First-principles data

| Crystal | Case | Theory | Remark | Result |
|---|---|---|---|---|
| reaction Ru(cyclo[CH2CHCHCHCHCH])(cymene)* → Ru(cymene)* + cyclo[CH2CHCHCHCHCH]* on Ru(10-11) | cymene: p-cymene | harmonic transition-state theory on rev-vdW-DF2 | this method missed its lab check on barriers; only an estimate, as no saddle converged | log10 of the backward rate constant in s⁻¹ (300 °C, per site at unit coverages) 7.6 |
| reaction Hf(MeCp)2* → Hf(cyclo[C(CH2)CHCHCHCH])(MeCp)* + H* on Hf/N-terminated HfN(100) | - | harmonic transition-state theory on RPBE//rev-vdW-DF2 | an adsorbate's ring lies on the surface, and has nearly left its metal; the barrier may be too low, as DFT didn't follow the whole path | log10 of the backward rate constant in s⁻¹ (300 °C, per site at unit coverages) -1.4 |
| surface step SiI₃OC(CH₃)(CHC(CH₃)(O))* → acac* + SiI₃* on the Co/Si-terminated CoSi₂(110) surface | acac: acetylacetonate | harmonic transition-state theory on r2SCAN+rVV10//rev-vdW-DF2 | the same calculation in rev-vdW-DF2 missed its lab check on barriers; a lower path, on which other bonds change too, may exist | log10 of the backward rate constant in s⁻¹ (300 °C, per site at unit coverages) -3.6; log10 of the reaction probability per collision from the gas (300 °C) 0.0 |
| O₂(ad) → 2 O(ad) on Ir(211) (EtCp precoverage: 1.6 nm⁻²) | periodic surface cell of 1.82 square nanometres | harmonic transition-state theory on r2SCAN+rVV10//rev-vdW-DF2 | the same calculation in rev-vdW-DF2 missed its lab check on clean surfaces' barriers; no saddle was found on the path; may be too fast, as any rise to the separated fragments isn't counted | log10 of the backward rate constant in s⁻¹ (300 °C, per site at unit coverages) -11.7 |
| reaction Mo(PhMe)2* → Mo(PhMe)* + PhMe* on Mo(110) | - | harmonic transition-state theory on rev-vdW-DF2 | this method missed its lab check on barriers; an adsorbate's ring lies on the surface, and has nearly left its metal; the path may rise further; only an estimate, as no saddle converged | log10 of the backward rate constant in s⁻¹ (300 °C, per site at unit coverages) -26.7 |
| the reaction Al(CH3CH(CH2)CH3)3I* → Al(CH3CH(CH2)CH3)3* + I* on Al/Cu-terminated η2-CuAl(001) (axes b < c < a) | - | harmonic transition-state theory on r2SCAN+rVV10//rev-vdW-DF2 | the same calculation in rev-vdW-DF2 missed its lab check on barriers; a pose with a barely broken bond is lower | log10 of the backward rate constant in s⁻¹ (300 °C, per site at unit coverages) 7.0 |
| surface reaction Co(CO)₃_ads → Co(CO)₂_ads + CO_ads at the Al/Co-terminated (110) surface of CoAl | - | harmonic transition-state theory on optB88-vdW//rev-vdW-DF2 | the same calculation in rev-vdW-DF2 missed its lab check on barriers; a ligand is bound by another atom than usual; an earlier saddle may be higher | log10 of the backward rate constant in s⁻¹ (300 °C, per site at unit coverages) 5.1 |
| the reaction Cu(P(CH3)3)(Cp)* → Cu(Cp)* + P(CH3)3* on Al/Cu-terminated θ-CuAl2(101) | - | harmonic transition-state theory on rev-vdW-DF2 | this method missed its lab check on barriers | log10 of the backward rate constant in s⁻¹ (300 °C, per site at unit coverages) 1.8; log10 of the reaction probability per collision from the gas (300 °C) 0.0 |
| HI(ads) → H(ads) + I(ads) over Rh(111) at 3.0 nm⁻² CH₂CHCH₂ precoverage | periodic surface cell of 1.01 square nanometres | harmonic transition-state theory on r2SCAN+rVV10//rev-vdW-DF2 | the same calculation in rev-vdW-DF2 missed its lab check on clean surfaces' barriers; the saddle is mainly another motion than the bond's breaking; the slab's lower magnetic state isn't used | log10 of the backward rate constant in s⁻¹ (300 °C, per site at unit coverages) -7.7 |
| reaction Al(CH₃)₃* → Al(CH₃)₂* + CH₃* on Al/Ni-terminated NiAl(110) precovered with 7.5 CH₃ per nm² | periodic surface cell of 0.94 square nanometres | harmonic transition-state theory on rev-vdW-DF2 | this method missed its lab check on clean surfaces' barriers; the layer rearranges into a higher form than its reference, and a lower one may exist; an adsorbed state may be short-lived; the layer rearranges into a lower form than its reference; the layer has a lower arrangement that the search missed; the barrier may be too high, as the path starts above the reactants' lowest state; the saddle has no imaginary mode on a rigid slab | log10 of the backward rate constant in s⁻¹ (300 °C, per site at unit coverages) 3.7 |
| Si₃H₈* → SiH₃SiHSiH₃* + H* step on a CoSi(100) slab with Co/Si termination and 0.6 iPr-dad per nm² already adsorbed | 1.56 nm² cell, iPr-dad: 1,4-diisopropyl-1,4-diazabutadiene | harmonic transition-state theory on RPBE//rev-vdW-DF2 | - | log10 of the backward rate constant in s⁻¹ (300 °C, per site at unit coverages) 6.4; log10 of the reaction probability per collision from the gas (300 °C, if the layer doesn't block it) 0.0 |
| the reaction SiH3Cl* → SiH3* + Cl* on Si-terminated Mo3Si(110) precovered with 8.9 Cl per nm² | 1.35 nm² cell | harmonic transition-state theory on RPBE//rev-vdW-DF2 | the layer rearranges into a higher form than its reference, and a lower one may exist; the saddle has no imaginary mode on a rigid slab; DFT didn't follow the whole path | log10 of the backward rate constant in s⁻¹ (300 °C, per site at unit coverages) 3.5 |
| reaction NiCl₂* + Si* → NiCl* + SiCl* on the Ni(111) surface | - | harmonic transition-state theory on rev-vdW-DF2 | this method missed its lab check on barriers; the saddle is only one stage's, and another may be higher; DFT didn't follow the whole path | log10 of the backward rate constant in s⁻¹ (300 °C, per site at unit coverages) 12.2 |
| decomposition of chemisorbed or physisorbed Al(C₂H₅)₃F to surface-bound Al(C₂H₅)₃ and F on Al/Ru-terminated RuAl(110) | - | harmonic transition-state theory on r2SCAN+rVV10//rev-vdW-DF2 | the same calculation in rev-vdW-DF2 missed its lab check on barriers; the slab's lower magnetic state isn't used | log10 of the backward rate constant in s⁻¹ (300 °C, per site at unit coverages) 12.1 |
| Co(PF₃)₄* fragmentation step giving Co(PF₃)₃* + PF₃* on an Co(0001) slab | - | harmonic transition-state theory on rev-vdW-DF2 | this method missed its lab check on barriers; a bond is so stretched that an adsorbate may be little more than its pieces; a ligand is bound by another atom than usual | log10 of the backward rate constant in s⁻¹ (300 °C, per site at unit coverages) -8.7 |
| bond scission of adsorbed SiH₂F₂ that gives SiH₂F* and F* on platinum (111) | - | harmonic transition-state theory on RPBE//rev-vdW-DF2 | it probably has a faster way to split; only an estimate, as no saddle converged; a reactant or product has no intact minimum | log10 of the backward rate constant in s⁻¹ (300 °C, per site at unit coverages) 13.1 |
| reaction RhCp(CO)2* → Rh(cyclo[CCHCHCHCH])(CO)2* + H* on Al/Rh-terminated RhAl(110) | - | harmonic transition-state theory on rev-vdW-DF2 | this method missed its lab check on barriers; an adsorbate's ring lies on the surface, and has nearly left its metal | log10 of the backward rate constant in s⁻¹ (300 °C, per site at unit coverages) 4.9 |
| reaction Ni(EtCp)* → Ni* + (EtCp)* on Al-terminated Ni2Al3(10-11) | - | harmonic transition-state theory on r2SCAN+rVV10//rev-vdW-DF2 | the same calculation in rev-vdW-DF2 missed its lab check on barriers; the surface itself rearranges; a lower minimum than the products' lies just after the saddle; DFT didn't follow the whole path | log10 of the backward rate constant in s⁻¹ (300 °C, per site at unit coverages) 3.9 |
| elementary step SiH₂Cl₂(ads) → SiHCl₂(ads) + H(ads) on CsCl-structured RuSi(110) terminated by both Ru and Si, at Ru precoverage of 16.5 nm⁻² | periodic surface cell of 0.97 square nanometres | harmonic transition-state theory on RPBE//rev-vdW-DF2 | the surface itself rearranges; the program warned about an electronic state; an adsorbed state may be short-lived; no saddle was found on the path; further bonds break past the saddle | log10 of the backward rate constant in s⁻¹ (300 °C, per site at unit coverages) -4.1 |
| WO(C₆H₆)* fragmentation step giving WO* + C₆H₆* on an W(110) slab | - | harmonic transition-state theory on r2SCAN+rVV10//rev-vdW-DF2 | the same calculation in rev-vdW-DF2 missed its lab check on barriers | log10 of the backward rate constant in s⁻¹ (300 °C, per site at unit coverages) 8.8 |
| reaction H2* + Cl* → HCl* + H* on Al-terminated Al3Ti(110) precovered with 11.4 Cl per nm² | periodic surface cell of 1.4 square nanometres | harmonic transition-state theory on RPBE//rev-vdW-DF2 | the surface itself rearranges; the layer rearranges into a lower form than its reference; an adsorbed state may be short-lived; the layer has a lower arrangement that the search missed; the barrier may be far too high, as the path may not begin at the reactant's lowest pose; the layer rearranges into a higher form than its reference, and a lower one may exist; may include a further rebuilding of the surface; a lower path, on which other bonds change too, may exist; a lower path may have been missed | log10 of the backward rate constant in s⁻¹ (300 °C, per site at unit coverages) -13.7 |
| the reaction Si3H8* → SiH3SiH2SiH2* + H* on Si-terminated NbSi2(10-12) precovered with 5.2 I per nm² | 1.53 nm² cell | harmonic transition-state theory on rev-vdW-DF2 | this method missed its lab check on clean surfaces' barriers; the layer rearranges into a higher form than its reference, and a lower one may exist; the surface itself rearranges; no saddle, as the path falls straight to the products | log10 of the backward rate constant in s⁻¹ (300 °C, per site at unit coverages) 6.9 |
| the reaction CH3CH(CH3)O* → CH3CHCH3* + O* on Si/Ti-terminated Ti5Si3(0001) | - | harmonic transition-state theory on optB88-vdW//rev-vdW-DF2 | the same calculation in rev-vdW-DF2 missed its lab check on barriers; the program warned about an electronic state; an adsorbed atom has sunk below the surface | log10 of the backward rate constant in s⁻¹ (300 °C, per site at unit coverages) -11.2 |
| reaction Cu(Cp)* → Cu(cyclo[CCHCHCHCH])* + H* on Cu(111) | - | harmonic transition-state theory on rev-vdW-DF2 | this method missed its lab check on barriers; an adsorbate's ring lies on the surface, and has nearly left its metal | log10 of the backward rate constant in s⁻¹ (300 °C, per site at unit coverages) 6.4 |
| the reaction Al(CH3)3I* + ZrI3* → Al(CH3)2I* + Zr(CH3)I3* on Al-terminated D023-ZrAl3(110) | - | harmonic transition-state theory on optB88-vdW//rev-vdW-DF2 | the same calculation in rev-vdW-DF2 missed its lab check on barriers; the saddle is only one stage's, and another may be higher; the barrier may be too low, as DFT didn't follow the whole path; DFT didn't follow the whole path | log10 of the backward rate constant in s⁻¹ (300 °C, per site at unit coverages) 5.7 |
| the reaction SiH2Br2* → SiH2Br* + Br* on Sc/Si-terminated ScSi(010) (axes c < a < b) | - | harmonic transition-state theory on r2SCAN+rVV10//rev-vdW-DF2 | the same calculation in rev-vdW-DF2 missed its lab check on barriers; a bond is so stretched that an adsorbate may be little more than its pieces; it probably has a faster way to split; no saddle was found on the path | log10 of the backward rate constant in s⁻¹ (300 °C, per site at unit coverages) 5.9 |
| SiH₂I₂* → SiHI₂* + H* elementary reaction on Si-terminated PtSi ((011) facet, axes b < a < c) with an Pt precoverage of 17.7 per nm² | periodic surface cell of 1.58 square nanometres | harmonic transition-state theory on RPBE//rev-vdW-DF2 | a pose with a barely broken bond is lower; an adsorbed state may be short-lived; the saddle is mainly another motion than the bond's breaking | log10 of the backward rate constant in s⁻¹ (300 °C, per site at unit coverages) 1.8 |
| the reaction SiBr2I2* → SiBrI2* + Br* on Si/Ti-terminated C54-TiSi2(131) (axes a < b < c) | - | harmonic transition-state theory on r2SCAN+rVV10//rev-vdW-DF2 | the same calculation in rev-vdW-DF2 missed its lab check on barriers; it probably has a faster way to split; an earlier saddle may be higher; a reactant or product has no intact minimum | log10 of the backward rate constant in s⁻¹ (300 °C, per site at unit coverages) -0.8 |
| WOF(ads) → WF(ads) + O(ads) on tetragonal WSi₂(112) (Si termination, O precoverage 9.6 nm⁻²) | periodic surface cell of 1.24 square nanometres | harmonic transition-state theory on RPBE//rev-vdW-DF2 | the surface itself rearranges; the layer rearranges into a lower form than its reference; an adsorbed state may be short-lived; the layer has a lower arrangement that the search missed; the barrier may be too high, as the path starts above the reactants' lowest state; the saddle has no imaginary mode on a rigid slab; the layer rearranges into a higher form than its reference, and a lower one may exist; the search may have missed a lower arrangement of the layer; may include a further rebuilding of the surface; the barrier may be too low, as DFT didn't follow the whole path | log10 of the backward rate constant in s⁻¹ (300 °C, per site at unit coverages) -3.8 |
| elementary step AlH(CH₃)₂* → Al(CH₃)₂* + H* on the Al termination of Al₃Ta(110) at 17.9 nm⁻² Ta precoverage | periodic surface cell of 1.4 square nanometres | harmonic transition-state theory on rev-vdW-DF2 | this method missed its lab check on clean surfaces' barriers | log10 of the backward rate constant in s⁻¹ (300 °C, per site at unit coverages) 6.9; log10 of the reaction probability per collision from the gas (300 °C) 0.0 |